Computed values

DFT (PBEsol) run on monoclinic BiSr4Br5 [C2/m] finished: calculated minimum vertical band gap = 1.181 eV
evGW0@r²SCAN run on Ba2ZnO3 [Immm], -1% uniaxial strain along [100] finished: calculated minimum vertical band gap = 2.175 eV